Simulation summary

Crystal	Symmetry	Case	Method	Remark	Result
diffusion of the pair of substitutional Co and a vacancy on Ni sites in bulk CsCl-type NiAl	-	-	r²SCAN	not checked against measurements	migration barrier 3.19 eV
cubic Y2O3	Ia-3, no. 206	migration of the Fe interstitial, path: the lowest for long-range travel, charge 0	r²SCAN	not checked against measurements	migration barrier 0.91 eV
HfN (hafnium nitride)	Fm-3m, no. 225	vacancy-assisted K migration, occupying the Hf lattice site, associated with a missing Hf atom	RPBE on r²SCAN geometries	not checked against measurements; activation energies built on it missed their lab check	migration barrier (in all three dimensions) 4.20 eV; top of the highest hop in which the guest moves (above the lowest guest-vacancy pair) 2.59 eV
TiAlN2 (titanium aluminum nitride)	I41/amd, no. 141	migration of the Sb interstitial, chemically ordered alloy	optB86b-vdW on r²SCAN geometries	not checked against measurements	migration barrier (along [100]) 2.50 eV; migration barrier (within the (001) plane) 2.64 eV; migration barrier (in all three dimensions) 2.91 eV; solution energy at the highest saddle (against bulk Sb) 16.37 eV; energy of the true interstitial above the lowest form, where it takes a host atom's site 1.42 eV; migration barrier as a true interstitial, never resting on a host atom's site 1.08 eV
diffusion of the Al self-interstitial along the coincidence interface of NiAl(110) with Ta-terminated WC-type TaN(0001)	-	13:20 coincidence cell, rotation angle 16.1°, TaN strained by 1.5% and -0.6%	RPBE	the same calculation in r2SCAN missed its lab check; an idealized interface; a path might leave an antisite behind	migration barrier (along [001]) 1.59 eV; migration barrier (along [1-10]) 1.59 eV
WC	P-6m2	Bi migration by the vacancy mechanism, on W's site, paired with a vacancy of W	RPBE on r²SCAN geometries	not checked against measurements; activation energies built on it missed their lab check	migration barrier (within the (001) plane) 4.55 eV; upper bound on the migration barrier (in all three dimensions) 4.61 eV; top of the highest hop in which the guest moves (above the lowest guest-vacancy pair) 1.40 eV
NiSi	Pnma	Sb migration by the vacancy mechanism, on Si's site, paired with a vacancy of Si, axes b < a < c	optB86b-vdW on r²SCAN geometries	not checked against measurements; an upper bound; activation energies built on it missed their lab check	migration barrier (along [010]) 1.49 eV; upper bound on the migration barrier (in all three dimensions) 1.78 eV; top of the highest hop in which the guest moves (above the lowest guest-vacancy pair) 0.78 eV
MoC (molybdenum carbide)	P-6m2, no. 187	migration of the Ti interstitial	optB86b-vdW on r²SCAN geometries	not checked against measurements	migration barrier (within the (001) plane) 2.02 eV; migration barrier (in all three dimensions) 2.70 eV; solution energy at the highest saddle (against bulk Ti) 8.97 eV; energy of the true interstitial above the lowest form, where it takes a host atom's site 0.00 eV; migration barrier as a true interstitial, never resting on a host atom's site 2.02 eV
diffusion of the interstitial C along the coincidence interface of Al3Sc(111) with N-terminated TiN(111)	-	1:4 coincidence cell, rotation angle 0°, TiN strained by -3.4% and -3.4%	PBEsol	the same calculation in r2SCAN missed its lab check; an idealized interface	migration barrier (along [10-1]) 1.14 eV; migration barrier (along [-12-1]) 1.14 eV; migration barrier in the easiest direction minus the bulk's -0.76 eV; migration barrier in the easiest direction minus the bulk's, plus the segregation energy -0.86 eV
WN (tungsten nitride)	Pm-3m, no. 221	migration of the Ir interstitial	PBEsol on r²SCAN geometries	not checked against measurements	migration barrier (in all three dimensions) 5.41 eV; solution energy at the highest saddle (against bulk Ir) 7.97 eV; energy of the true interstitial above the lowest form, where it takes a host atom's site 0.75 eV; migration barrier as a true interstitial, never resting on a host atom's site 5.66 eV
monoclinic ZrO2	P21/c, no. 14	migration of the Mn interstitial, path: the lowest for long-range travel along one line, charge +2	PBEsol	a change of spin could lower the barrier; not checked against measurements	migration barrier 3.08 eV
sinoite (Si2N2O)	-	migration of the Ar interstitial, path: the lowest for long-range travel along one line, charge 0	HSE06	not checked against measurements	migration barrier 0.77 eV; migration volume (positive if pressure raises the barrier) 1.3 Å³; slope of the migration barrier with tensile biaxial strain in the (001) plane -56 meV/%; slope of the migration barrier with tensile strain under uniaxial stress along [100] 4 meV/%